We ran PBEsol on the (11-20) ZrTiN₂ surface (space group #166) (7.8 Å thick film) and found that its work function φ is 2.82 eV.